First-principles data

We ran r²SCAN on orthorhombic Sr3Pt2Sn2 (Pbcm, No. 57) and found that its mass per unit volume is 7.66 g/cm³, its energy above the convex hull of competing phases is -15 meV/atom, its atomisation energy per atom is 4.23 eV atom⁻¹ and its total density of states (TDOS) at EF is 0.36 per eV per atom.
When hexagonal Lu3InN2 (P63/mmc, No. 194) is calculated with r2SCAN+rVV10, the mass per unit volume is 10.86 g/cm³, the energy above the convex hull of competing phases is 25 meV/atom, the atomisation energy per atom is 5.92 eV atom⁻¹ and the total density of states (TDOS) at EF is 0.29 per eV per atom.
When Hf2N (Pnnm) is calculated with r²SCAN, the mass per unit volume is 13.44 g/cm³, the energy above the convex hull of competing phases is 4 meV/atom, the atomisation energy per atom is 7.26 eV atom⁻¹ and the total density of states (TDOS) at EF is 0.38 per eV per atom.
We ran r2SCAN+D4 on trigonal MoTeS (P-3m1, No. 164) and found that its mass per unit volume is 6.48 g/cm³ and its energy above the convex hull of competing phases is 75 meV/atom.
When tetragonal Zr2AgCd (P4mm, No. 99) is calculated with r²SCAN, the mass per unit volume is 7.93 g/cm³, the energy above the convex hull of competing phases is 12 meV/atom, the atomisation energy per atom is 3.95 eV atom⁻¹ and the total density of states (TDOS) at EF is 0.54 per eV per atom.
We ran r²SCAN on monoclinic Mg2C3 (C2/m, No. 12) and found that its mass per unit volume is 2.58 g/cm³ and its energy above the convex hull of competing phases is 123 meV/atom. In experiments on it, the density is 2.58 g/cm³ (β, monoclinic).
When rhombohedral CuV2(PO4)3 (R-3c, No. 167) is calculated with r2SCAN+U, the mass per unit volume is 3.46 g/cm³ and the energy above the convex hull of competing phases is 24 meV/atom.
When tetragonal Li2SrAg2 (I4/mmm, No. 139) is calculated with r²SCAN, the mass per unit volume is 4.48 g/cm³, the energy above the convex hull of competing phases is 19 meV/atom, the atomisation energy per atom is 2.32 eV atom⁻¹ and the total density of states (TDOS) at EF is 0.45 per eV per atom.
We ran r2SCAN+rVV10 on CaB2C6 (Fmm2) and found that its mass per unit volume is 2.18 g/cm³, its energy above the convex hull of competing phases is 47 meV/atom and its atomisation energy per atom is 6.99 eV atom⁻¹.
We ran r2SCAN+rVV10 on tetragonal CdIn2GeP4 (I-42m, No. 121) and found that its mass per unit volume is 4.69 g/cm³, its energy above the convex hull of competing phases is 5 meV/atom and its atomisation energy per atom is 3.36 eV atom⁻¹.
When hexagonal SrNi2Si (P63/mmc, No. 194) is calculated with r2SCAN+rVV10, the mass per unit volume is 5.35 g/cm³, the energy above the convex hull of competing phases is 11 meV/atom, the atomisation energy per atom is 4.63 eV atom⁻¹ and the total density of states (TDOS) at EF is 0.57 per eV per atom.
When RbHgCl3 (Pnma) is calculated with r2SCAN+rVV10, the mass per unit volume is 4.08 g/cm³, the energy above the convex hull of competing phases is 65 meV/atom and the atomisation energy per atom is 2.51 eV atom⁻¹.